With LAK on r²SCAN geometries, we obtain for a Ga atom (bonded to 4 O; 2.76 Å from the defect) at an O vacancy holding one H (charge -1; as H on metal; the missing O was bonded to 1 In, 2 Ga and 1 Zn; nearest metals Zn at 1.8 Å, Ga at 2.2 Å, Ga at 2.4 Å, In at 2.5 Å and Ga at 2.9 Å) in a-InGaZnO₄ (remark: such values missed their lab check; a learned potential made the glass; it may ionize in a larger cell; metals trap two of the electrons, and in HSE06 such forms are almost never as stable as charge +1; includes a lasting rearrangement of the glass) a ⁷¹Ga quadrupole coupling constant (C_Q) of 14.2 MHz.